rev-vdW-DF2 run on Y2O3(111) (bixbyite, hydroxylated, 3.1 bridging OH/nm²), band of the rock of CH3 bonded to Si (the 3rd highest in wavenumber of 3 such; one mode per cell) at the reacting site after the step O-H* + SiMe3(NMe2) → O-SiMe3* + HNMe2, 1.9 nm² cell (remark: not checked against measurements; the product may have lower forms) finished: infrared intensity I⊥ (per cell, field perpendicular to the surface plane) = 0.1 km/mol
GGA-PBEsol run on bare anatase TiO2(101) surface, band of the Ti-O stretch of O bonded to Hf and two Ti (mixed with the symmetric Hf-O stretch of O bonded to Hf and two Ti; one mode per cell) at the reacting site after the step HfCl4 → HfCl3* + Cl*, 1.2 nm² cell (remark: not checked against measurements; the product may have lower forms) finished: infrared intensity I⊥ (per cell, field perpendicular to the surface plane) = 130 km/mol
GGA-PBEsol run on Si(110) surface with all other sites capped by H, band of the bend of SiH bonded to three Si (4 modes per cell) beside the reacting site before the step BH3(g) → BH2* + H* (at two bonded surface atoms (bare Si and bare Si)), 1.3 nm² cell (remark: not checked against measurements; rough, from few k-points) finished: infrared band strength per cell, summed over the two in-plane axes = 1100 km/mol
GGA-PBEsol run on β-Si3N4(0001) with 6.0 NH2/nm² and 6.0 NH/nm², band of the N-H stretch of hydrogen-bonded NH2 bonded to Hf and Si (one mode per cell) at the reacting site after the step N-H* + HfCl4 → N-HfCl3* + HCl, 1.5 nm² cell (remark: not checked against measurements; the product may have lower forms; rough, from few k-points) finished: infrared band strength per cell, summed over the two in-plane axes = 180 km/mol
rev-vdW-DF2 run on α-cristobalite SiO2(101) slab bearing 4.9 single silanols (≡Si-OH) per square nanometer of surface, band of the Si-O stretch of OH bonded to Si (mixed with the motion of the slab's own bonds; the higher in wavenumber of 2 such; one mode per cell) at the reacting site before the step Al-O-H* + HfCl4 → Al-O-HfCl3* + HCl (earlier: AlMe3 monomer binds at O-H and loses Me as CH4, then H2O replaces the grafted group's Me with OH, releasing CH4 (twice)), 1.6 nm² cell (remark: not checked against measurements) finished: infrared intensity I⊥ (per cell, field perpendicular to the surface plane) = 21 km/mol
rev-vdW-DF2 run on hydroxylated α-Al2O3(0001), with 15.3 bridging OH per nm², band of the Mo-Cl stretch of Cl bonded to Mo (the lower in wavenumber of 2 such; one mode per cell) at the reacting site after the step O-MoCl4* + H2O → O-MoCl3(OH)* + HCl (earlier: MoCl5 binds at O-H and loses Cl as HCl), 1.4 nm² cell (remark: not checked against measurements; the product may have lower forms; less sure, as it couples to atoms that were held) finished: infrared intensity I⊥ (per cell, field perpendicular to the surface plane) = 0.7 km/mol
GGA-PBEsol run on Ge(100)-(2×1) surface made up of H–Ge–Ge–SH dimers with all SH groups on one side of the row, band of the Mo-Cl stretch of Cl bonded to Mo (mixed with the skeletal bend at Mo bonded to Cl, two O and S; one mode per cell) at the reacting site after the step S-H* + MoO2Cl2 → S-MoO2Cl* + HCl, 1.3 nm² cell (remark: not checked against measurements; the product may have lower forms; rough, from few k-points) finished: infrared band strength per cell, summed over the two in-plane axes = 130 km/mol
GGA-PBEsol run on bare GaN(10-10), band of the antisymmetric Si-C stretch of CH3 bonded to Si (mixed with the rock of CH3 bonded to Si; the lower in wavenumber of 2 such; one mode per cell) at the reacting site after the step SiMe3(NMe2) → SiMe3* + NMe2*, 1.0 nm² cell (remark: not checked against measurements; the product may have lower forms; rough, from few k-points) finished: infrared band strength per cell, summed over the two in-plane axes = 19 km/mol